{"formula": "I4/mmm In(101) on P-3m1 Mg3Sb2(0001)", "xc": "r²SCAN+rVV10", "shortest distance across the interface [Å]": 2.95, "interface dipole (ID) [eV]": 0.614}
{"formula": "Al(100) [Fm-3m] grown on LaOBr(001) [P4/nmm]", "xc": "r²SCAN+rVV10", "shortest distance across the interface [Å]": 3.46, "interface dipole (ID) [eV]": 0.169}
{"formula": "Fm-3m Co(110) on P21/c HfO2(10-1)", "xc": "r²SCAN+rVV10", "shortest distance across the interface [Å]": 1.87, "interface dipole (ID) [eV]": 0.630}
{"formula": "Zr(10-10) [P63/mmc] grown on LaBO3(101) [Pnma]", "xc": "r²SCAN+rVV10", "shortest distance across the interface [Å]": 2.35, "interface dipole (ID) [eV]": 2.08}
{"formula": "VRh3(100) [Pm-3m] grown on ZrO2(001) [P42/nmc]", "xc": "r²SCAN+rVV10", "shortest distance across the interface [Å]": 1.84, "interface dipole (ID) [eV]": 0.231}
{"formula": "NaBr(100) [Fm-3m] grown on CoAl2O4(100) [Fd-3m]", "xc": "r²SCAN+rVV10", "shortest distance across the interface [Å]": 2.18, "interface dipole (ID) [eV]": -1.73}
{"formula": "NbN(10-10) [P-6m2] grown on Li2Se(111) [Fm-3m], coincidence cell 2", "xc": "r²SCAN+rVV10", "shortest distance across the interface [Å]": 2.14, "interface dipole (ID) [eV]": 0.942}
{"formula": "Y2C3(100) [I-43d] grown on ZnS(100) [F-43m]", "xc": "r²SCAN+rVV10", "shortest distance across the interface [Å]": 2.03, "interface dipole (ID) [eV]": -1.42}
{"formula": "P63/mmc Ta2GaC(0001) on R-3c GaF3(0001), fit 2", "xc": "r²SCAN+rVV10", "shortest distance across the interface [Å]": 1.93, "interface dipole (ID) [eV]": -2.48}
{"formula": "TaC(100) [Fm-3m] grown on Pd2Si(10-10) [P-62m]", "xc": "r²SCAN+rVV10", "shortest distance across the interface [Å]": 1.99, "contact potential difference V_CPD [eV]": -0.997}
{"formula": "ZrTe(10-11) [P-6m2] grown on Cu2O(110) [Pn-3m]", "xc": "r²SCAN+rVV10", "shortest distance across the interface [Å]": 1.93, "interface dipole (ID) [eV]": -1.34}
{"formula": "Pt(111) [Fm-3m] grown on WSe2(0001) [P63/mmc]", "xc": "r²SCAN+rVV10", "shortest distance across the interface [Å]": 2.61, "interface dipole (ID) [eV]": 1.17}